Computed values

Q: What does DFT-r2SCAN give for La2MgIr4P3 (P-4m2)?
A: The states at Fermi level with spin-orbit coupling is 0.32 per eV per atom and the cohesive energy with spin-orbit coupling is 5.50 eV/atom.

Q: What does r²SCAN+rVV10 give for BiP2Se3Y6 (#12)?
A: The interband ε2 (3 eV) is 6.4 and the interband ε2 (5 eV) is 8.4.

Q: What does r²SCAN shifted to the HSE06 gap+SOC give for the calcium bismuth sulfide CaBi2S4 (#63)?
A: The refractive index at 589 nm (along a) is 4.35, the refractive index at 589 nm (along b) is 4.40 and the refractive index at 589 nm (along c) is 4.04.

Task: estimate the DFT-r2SCAN result for the copper tin fluoride CuSnF6 (#2).
Answer: elastic constant (C45) -5.3 GPa, elastic constant (C46) 1.4 GPa and elastic constant (C56) 15.1 GPa

Q: What does DFT-r2SCAN give for the scandium zirconium nickel silicide ScZr2Ni4Si4 (#71)?
A: The interband ε2 (0.5 eV) is 33, the interband ε2 (0.75 eV) is 26, the interband ε2 (1 eV) is 22, the interband ε2 (1.25 eV) is 24, the interband ε2 (1.5 eV) is 26 and the interband ε2 (2 eV) is 20.

Task: estimate the DFT-r2SCAN result for Sn-119 Mossbauer data on intermetallic Y2Pd4InSn (#164).
Answer: isomer shift against CaSnO3 or SnO2 (Sn) 1.64 mm/s, quadrupole splitting (Sn) -1.19 mm/s, field gradient Vzz (Sn) 14.4 ×10²¹ V/m² and field gradient's asymmetry (Sn) 0.00

Q: What does r²SCAN+rVV10 give for NaSrPS4 (P21/m)?
A: The mean electron mass is 0.82 m_e.

Q: What does DFT-r2SCAN give for intermetallic EuIrSn2 (#63)?
A: The states at the Fermi level is 0.54 per eV per atom.

Task: estimate the r²SCAN+rVV10 result for C12H8Cl3NO2S (#2).
Answer: energy above hull 303 meV/atom, cohesive energy 4.92 eV/atom and density 1.71 g/cm³

Q: What does r²SCAN+rVV10 give for the aluminum tin selenide Al4SnSe7 (#7)?
A: The electrons per atom (filled shells, Al 3p) is 1.7, the electrons per atom (filled shells, Sn 5s) is 1.9, the band centre from the valence band top (filled shells, Sn 5s) is -5.00 eV, the electrons per atom (filled shells, Sn 5p) is 1.7, the electrons per atom (filled shells, Se 4p) is 4.6 and the band centre from the valence band top (filled shells, Se 4p) is -2.24 eV.

Q: What does DFT-r2SCAN give for As8Au3O10Y10 (#79)?
A: The nearest neighbours (Y–O) is 2.23 Å, the nearest neighbours (As–As) is 2.52 Å and the nearest neighbours (Au–As) is 2.53 Å.

Q: What does DFT-HSE06 give for MnPo4SiTl2 (#121)?
A: The calculated least direct gap is 0.52 eV.